DFT results

| crystal | system | method | remark | adsorbate-induced vacuum level shift relative to the adsorbate-free surface [eV] |
|---|---|---|---|---|
| hydroxylated monoclinic HfO2(-111), with 2.3 terminal OH and 2.3 bridging OH per nm² | adsorbed product of the step O-H* + O-Hf(MeCp)2(OMe)* → (O)2Hf(MeCp)2* + MeOH (earlier: Hf(MeCp)2Me(OMe) binds at O-H and loses Me as CH4), coverage 0.76 per nm² | r2SCAN on r2SCAN+rVV10 geometries | the product may have lower forms | -0.76 |
| dried a-SiO₂ with strained, exposed Si atoms and 1.4 free OH groups per nm² | reacted Zr(NEtMe)4 (split into C9H24N3Zr (on O and Si) and C3H8N (on Si)), surface coverage 0.69 nm⁻² | r2SCAN on r2SCAN+rVV10 geometries | one small patch, and a learned potential made the glass; the surface is metastable, as it has a lower form; other products may be lower | -0.57 |
| InGaZnO₄ (amorphous, bare surface) | intact adsorbed Si2Cl6, surface coverage 0.86 nm⁻² | r2SCAN on r2SCAN+rVV10 geometries | one small patch, and a learned potential made the glass; at best metastable, as a reacted form is lower | 0.09 |
| Si(100)-(2×1), with one H on each dimer atom | reacted InCl3 (inserted into a surface Si-Si bond), coverage 0.85 per nm² | r2SCAN on r2SCAN+rVV10 geometries | other products may be lower | 1.17 |
| 4H-SiC(0001) surface with one OH bonded to each topmost Si atom | intact adsorbed HfI4, surface coverage 1.02 nm⁻² | r2SCAN on r2SCAN+rVV10 geometries | an idealized termination | 1.85 |
| amorphous Al2O3 with 7.2 OH per nm² | reacted HF (split into F (on Al) and H (on O)), coverage 0.90 per nm² | r2SCAN on r2SCAN+rVV10 geometries | one small patch, and a learned potential made the glass; the surface is metastable, as it has a lower form; other products may be lower | -0.08 |
| bare (-111) surface of monoclinic ZrO₂ | intact adsorbed HCOOH, surface coverage 0.75 nm⁻² | r2SCAN on r2SCAN+rVV10 geometries | at best metastable, as a reacted form is lower | -0.11 |
| adsorbate-free β-Si₃N₄(0001) | adsorbed product of the step SiMe3(NMe2) → SiMe3* + NMe2*, surface coverage 0.67 nm⁻² | r2SCAN on r2SCAN+rVV10 geometries | the surface is metastable, as it has a lower form; the product may have lower forms | -0.83 |
| H-terminated Ge(100)-(2×1) (one H per dimer atom) | adsorbed product of the step Ge-H* + Hf(NEtMe)4 → Ge-Hf(NEtMe)3* + HNEtMe, surface coverage 0.78 nm⁻² | r2SCAN on r2SCAN+rVV10 geometries | the product may have lower forms | -0.83 |
| Si₀.₅Ge₀.₅(100)-(2×1) slab whose dimer atoms each carry one H | adsorbed product of the step Si-H* + Hf(NMe2)4 → Si-Hf(NMe2)3* + HNMe2, surface coverage 0.82 nm⁻² | r2SCAN on r2SCAN+rVV10 geometries | one random arrangement of the alloy; the product may have lower forms | -0.85 |
| AlN(10-10), with one NH2 on each top Al and one H on each top N | intact adsorbed HfCl4, coverage 1.08 per nm² | r2SCAN on r2SCAN+rVV10 geometries | - | 2.24 |